## amorphous InGaZnO4 with one O atom replaced by F, charge -1, as a fluoride ion, with two electrons trapped near it, with F bonded to In at 2.15 Å, In at 2.23 Å, In at 2.29 Å
r2SCAN results
remark: a learned potential made the glass; in a larger cell the conduction band may take its electrons
highest harmonic wavenumber of the defect's atoms, with the host held: 356 cm-1
Bader charge of that F: -0.80 e